First-principles data

Crystal, Space group, Theory, Remark, Result
Cu3Au3Ga2, Fmmm, PET-OMAD-S (machine-learned potential), doubtful: the cell and its end members may not have kept one structure, mixing enthalpy with respect to Pm3̄m Cu₃Ga and Pm3̄m Au₃Ga -1.462 meV/atom
tetragonal CaPd₂PSi, I4mm, DFT (r2SCAN), -, volume 16.9 Å3/atom